Computed values

formula & space group & method & result \\
\hline
orthorhombic K$_2$PdS$_2$ & Immm, #71 & DFT (r2SCAN) & averaged K self-IFC 34 N/m; averaged Pd self-IFC 184 N/m; averaged S self-IFC 111 N/m \\
MoP & Pnma & DFT (r2SCAN) & a-axis resistivity at 300 K 32 micro-ohm cm; ρ$_b$(300 K) 40 micro-ohm cm; electrical resistivity along the c axis at 300 K 71 micro-ohm cm \\